Computed values

| Formula | System | Method | d_min(O–Ru), adsorbate O to surface Ru [Å] |
|---|---|---|---|
| O(ads) on Ru(0001) predosed with O to 7.5 atoms per nm² | 1.59 nm² cell | rev-vdW-DF2 | 2.02 |